Simulation summary

Experiment gives GaS (P63/mmc) a density of 3.864 g/cm³. When gallium(II) sulfide (GaS) [C2/m] is calculated with rev-vdW-DF2, the density is 3.84 g/cm³ and the energy above competing phases is 29 meV/atom. When CuBe<sub>2</sub>BS<sub>4</sub> [Pmn2<sub>1</sub>] is calculated with DFT-r2SCAN, the density is 3.21 g/cm³, the energy above competing phases is 5 meV/atom and the cohesive energy is 4.52 eV/atom.